DFT results

## α-tungsten carbide, uniaxial strain ε = +1.5% along [11$\bar{2}$0]
HSE12s results
DOS within ~0.2 eV of E$_F$: 0.095 states/eV per atom
E$_{strain}$: 5.122 meV/atom
applied uniaxial stress (σ > 0 for tension): 10.52 GPa

## Cu3 Ni1 Ru1 [Imm2], sheared by +1.12% between the [010] and [100] axes
optB88-vdW results
DOS within ~0.2 eV of E$_F$: 0.895 states/eV per atom

## Co2 Ni2 Pt3 [I4mm], uniaxially strained by +2.4% along [110], zero transverse strain
HSE06 hybrid DFT results
remark: doubtful: the cell isn't fully relaxed
DOS within ~0.2 eV of E$_F$: 0.380 states/eV per atom
degree of spin polarisation around E$_F$: -35.05 %
maximum local spin moment: 2.482 μB
E$_{strain}$: -2.845 meV/atom
applied uniaxial stress (σ > 0 for tension): 4.159 GPa

## In1 Ir7 [Fm$\bar{3}$m]
GGA-PBEsol results
remark: doubtful
DOS within ~0.2 eV of E$_F$: 0.779 states/eV per atom